First-principles data

We ran MACE-MPA-0 (machine-learned potential) on Ba2PbTiO6 (space group P4/mmm) and found that its bulk elastic modulus is 123 GPa. We ran PBEsol on K2BiCPO7 (space group P21/m) (+3% uniaxial strain along [100]) and found that its a-axis length is 6.029 Å, its b-axis length is 7.074 Å, its cell length c is 9.681 Å, its density is 3.557 g/cm^3, its average nearest-neighbour interatomic distance is 1.700 Å and its shortest C–neighbor distance in the first coordination shell is 1.249 Å.